{"compound": "BaAmP₂O₈", "space_group": "C2/c", "method": "r2SCAN meta-GGA", "electron mass parallel to the c-axis [m₀]": 2.7, "electron effective mass along b [m₀]": 6.3}
{"compound": "BeCeH₅", "space_group": "Imm2", "method": "r2SCAN meta-GGA", "mean ε2 over 800–2500 nm (interband only, no Drude term)": 3.7}
{"compound": "In₃Rb₂", "space_group": "I4/mmm", "method": "r2SCAN meta-GGA", "hull distance [meV per atom]": 0.0, "cohesive energy (E_coh) [eV atom⁻¹]": 2.01, "theoretical density [g/cm^3]": 4.49}
{"compound": "TiNiBi₂O₆", "space_group": "P2₁/c", "method": "r²SCAN+U shifted to the HSE06 gap", "static refractive index n(0)": 2.54, "ε_∞": 6.45, "real part of the complex refractive index at 589 nm": 2.67, "long-wavelength birefringence": 0.039, "optical anisotropy Δn (589 nm)": 0.046, "Abbe number (ν_d)": 16}
{"compound": "Y₆Sb₂As₃Te", "space_group": "C2/m", "method": "r²SCAN+rVV10", "E_form [eV atom⁻¹]": -1.67}
{"compound": "Ru₅ZrSc₂B₂", "space_group": "P4/mbm", "method": "r2SCAN meta-GGA", "V/N [Å³ per atom]": 13.9}
{"compound": "In₂Mg₂Ac", "space_group": "I4/mmm", "method": "r2SCAN meta-GGA", "imaginary part of the dielectric constant due to interband transitions at 0.5 eV": 36, "imaginary part of the dielectric constant due to interband transitions at 0.75 eV": 43, "imaginary part of the dielectric constant due to interband transitions at 1 eV": 34, "imaginary part of the dielectric constant due to interband transitions at 1.25 eV": 34, "imaginary part of the dielectric constant due to interband transitions at 1.5 eV": 24, "imaginary part of the dielectric constant due to interband transitions at 2 eV": 20}
{"compound": "PaCs₂OI₅", "space_group": "I4mm", "method": "r²SCAN+rVV10", "O 2p PDOS per atom integrated over occupied states": 4.3, "occupied O 2p band centre relative to the VBM [eV]": -3.12, "I 5p PDOS per atom integrated over occupied states": 5.3, "occupied I 5p band centre relative to the VBM [eV]": -1.30}
{"compound": "CsLaGeI6", "space_group": "P312", "method": "r2SCAN meta-GGA", "bandgap (r2SCAN, SOC not included) [eV]": 3.05}
{"compound": "MnONH", "space_group": "R3m", "method": "r²SCAN+rVV10 shifted to the HSE06 gap", "static refractive index n(0)": 2.47, "ε_∞": 6.09, "real part of the complex refractive index at 589 nm": 2.61, "long-wavelength birefringence": 0.350, "optical anisotropy Δn (589 nm)": 0.420, "Abbe number (ν_d)": 14}
{"compound": "Ba₃As₂P", "space_group": "P6̄2m", "method": "r²SCAN+rVV10", "effective mass of electrons in the (001) plane [m₀]": 0.94, "electron mass parallel to the c-axis [m₀]": 0.13}
{"compound": "InAu₇Ba₂", "space_group": "P4̄m2", "method": "r2SCAN meta-GGA", "mean ε2 over 800–2500 nm (interband only, no Drude term)": 34}